DFT results

ClIO₂Tl₂ in Pmm2, #25 by DFT (LDA) -> electronic density of states near the Fermi level (within about 0.2 eV) 0.129 states/eV per atom
AgBF4 in Cmcm by PET-MAD-S 1.6 (machine-learned potential) (remark: without LO-TO splitting) -> top zone-centre optical mode 1050 cm^-1
HgMg₃SeTe₃ in Pm, #6 by DFT (PBEsol) -> average volume per atom 32 Å^3/atom
In₂NaSbTe₂ in I-4m2, #119 by hybrid DFT (HSE06) -> effective mass of electrons 0.11 m_e
MgSn₅ in P-6m2, #187 by r2SCAN+rVV10 -> electronic density of states near the Fermi level (within about 0.2 eV) 0.477 states/eV per atom
orthorhombic GeNi in Pnma, #62, -1% (001) biaxial strain by PBEsol+DMFT -> largest screened d-shell local moment in the paramagnetic phase 0.036 μB, max. instantaneous d moment 0.985 μB, effective mass enhancement 1.153
CGaNbSc₂ in P4/mmm, #123 by DFT (r2SCAN) -> electronic density of states near the Fermi level (within about 0.2 eV) 0.558 states/eV per atom
K2PdH2 in I4/mmm by DFT (PBEsol) -> elastic stiffness constant C13 8.73 GPa, elastic stiffness constant C33 42.82 GPa, elastic stiffness constant C44 7.75 GPa, Poisson's ratio (Voigt–Reuss–Hill average) 0.266, polycrystalline P-wave velocity 3.328 km s⁻¹, transverse sound velocity vt of the polycrystalline aggregate 1.880 km s⁻¹
Nb4W5 in P-3m1 by r2SCAN+SOC -> average volume per atom 17 Å^3/atom
AsLiSn in R-3m, #166, -3% (10-10) biaxial strain, out-of-plane dimension fixed by LAK -> strain energy 9.649 meV/atom, average in-plane normal stress (+ tensile, − compressive) -2.296 GPa
Al₂InNSb₂ in Imm2, #44 by PET-MAD-S 1.6 (machine-learned potential) -> average volume per atom 23 Å^3/atom
GaLiMgO₃ in Imm2, #44 by DFT (r2SCAN) -> crystal density 4.676 g/cm^3, ⟨dNN⟩ 2.021 angstrom, lattice parameter a 2.925 angstrom, lattice parameter b 4.078 angstrom, cell length c 8.870 angstrom, ⟨d⟩ from the Ga site to its 6 NNs 2.016 angstrom